First-principles data

Formula & Symmetry & Functional & Result \\
\hline
BeYCsSe3 & No. 63 & r2SCAN+rVV10 & density-of-states mass of conduction electrons 0.77 m₀; effective density of states in the conduction band at 300 K 1.7e+19 cm⁻³; spacing of the two lowest CBs 0.29 eV; valence-band hole effective mass 0.69 m₀; m_dh* 1.3 m₀; N_v at 300 K 3.8e+19 cm⁻³ \\
Sr2Ni16Ga & R3m & r2SCAN meta-GGA & V/N 13.0 Å3/atom \\